{"compound": "4H-SiC (P63mc) doped with beryllium to 3.0×10²¹ cm⁻³ (6.25% of the carbon sites)", "system": "periodic array of neutral dopants, site beside 4 Si (quasi-cubic), at the undoped r2SCAN lattice, site symmetry 3m, no spin-orbit coupling", "method": "r²SCAN", "remark": "not checked against measurements; another form is close in energy, and other methods may prefer it; the valence band edge is ill-defined", "calculated Be p in-gap level position (minority spin, mean) relative to the valence band maximum [eV]": 0.61, "calculated E_min − E_VBM of the minority-spin Be p in-gap band [eV]": -0.12, "calculated upper edge of the minority-spin Be p in-gap level relative to the VBM [eV]": 0.91, "filling of the minority-spin beryllium p level in the gap [%]": 100, "localisation on Be of the minority-spin Be p defect level in the gap [%]": 28}